Computed values

[B3LYP-D4/C-PCM] first intermediate in the aqueous cleavage of the Si-Si bond of SiH2(OH)-Si(GeH3)3 (a cluster model of SiGe) by HF2⁻, 3 further explicit waters, etchant at 1 mol/L, associative path; at this point: adduct: Si-Si bond distance (bond to the leaving group) = 2.369 Å, Si–F bond distance (new bond) = 1.836 Å, angle of the new bond relative to the bond to the leaving group = 89 °
[ωB97X-D3(BJ)] gaseous LiCl⁺, doublet, cation of: lithium chloride: Hirshfeld atomic charge of Li = 0.78 e, Hirshfeld atomic charge of Cl = 0.22 e, Hirshfeld atomic spin population of lithium = 0.02, Hirshfeld atomic spin population of chlorine = 0.98
[a collision-limit estimate on ωB97M-V//PBE0-D3(BJ)] gas-phase reaction AsCl2(NMe2) → AsCl2 + NMe2 (remark: not checked against measurements): log10 of the upper-bound first-order rate constant (s⁻¹) in the high-pressure limit at 200 °C = -8.0, log10 of the upper-bound first-order rate constant (s⁻¹) in the high-pressure limit at 300 °C = -3.2, log10 of the upper-bound first-order rate constant (s⁻¹) in the high-pressure limit at 400 °C = 0.1
[DLPNO-CCSD(T)/CBS//B3LYP-D4 plus ωB97M-V/SMD solvation] HF-aided breaking of the Si-Si bond by H2O under aqueous conditions in silicon modeled as the cluster Si(SiH3)F2-SiH3, associative alternative to the lowest reaction path identified, at 1 M etchant with 3 more explicit waters (remark: this method missed its lab check): maximum Gibbs energy rise from the reactants or any minimum to a later transition state at 25 °C = 115.4 kJ/mol
[r²SCAN+rVV10] coincidence interface of B20 CoSi(001) with TiN(001), 4:9 lattice match, 0° rotation, strains of -2.4% and -2.4% in TiN (remark: not checked against measurements; an idealized interface; the interface was relaxed in a higher electronic state): Wcl inside CoSi (interfacial CoSi layer stays attached) = 3.48 J m⁻²
[HSE06 on r²SCAN geometries] amorphous InGaZnO4 cooled from the melt at 3 K/ps, O atom (bonded to 1 In, 2 Ga and 1 Zn; to 2 Ga and 1 Zn without the defect; 3.83 Å from the defect) at an O vacancy holding one H (charge -1; as H on metal; the missing O was bonded to 2 In, 1 Ga and 1 Zn; nearest metals In at 1.3 Å, In at 2.1 Å, Ga at 2.3 Å, Zn at 2.7 Å and Ga at 3.4 Å) (remark: such values missed their lab check; a learned potential made the glass; metals trap two of the electrons, and in HSE06 such forms are almost never as stable as charge +1): ¹⁷O quadrupole coupling constant (C_Q) = -4.07 MHz
[optB88-vdW//rev-vdW-DF2] reaction Ir(EtCp)(cod)* → Ir(cod)* + (EtCp)* on Ir(111), cod: 1,5-cyclooctadiene (remark: this method puts whole depositions too far uphill): ΔE_rxn (species adsorbed separately) = -2.70 eV
[r²SCAN] amorphous In-Ga-Zn oxide (In:Ga:Zn = 1:3:6), Ga atom (neighbours O at 1.87, 1.94 and 1.94 Å; H at 1.59 Å; nearest metal Zn at 2.81 Å; 1.59 Å from the defect) at interstitial H (charge -1; as H on metal; nearest metals Ga at 1.6 Å, Ga at 2.3 Å, Zn at 2.6 Å, Zn at 3.1 Å and Zn at 3.3 Å) (remark: not checked against measurements; a learned potential made the glass; usually not the lowest form at this charge; without the cell's charged background, about 0.2 eV higher per unit of positive charge; with the core hole its sign may differ): Ga 1s binding energy shift without final-state effects, relative to the Ga average in the defect-free film = 0.01 eV, initial-state Ga 1s core-level binding energy shift relative to the same atom in the defect-free structure = -0.06 eV